Calculated properties

Q: What does DFT (r2SCAN) give for interstitial F at the coincidence interface of Pnma NiSi(010) with Ta-terminated WC-type TaN(0001) (one solute atom per 1.42 nm², matched at 5:19 surface cells, rotated by 7.4°, TaN strained by 3.5% and -3%) (remark: not checked against measurements; an idealized interface, with no sites tried inside the TaN; the host has moments that may be an artifact; the conductor would break within itself first)?
A: The interstitial-solute segregation energy to the NiSi fracture surface from bulk NiSi (negative for favorable segregation) is -4.91 eV.